First-principles data

According to PBE, Re4Nb2TiTa (P2/m) (m/n superlattice, m = 1, n = 1) has a cell volume per atom of 16.1 Å3/atom.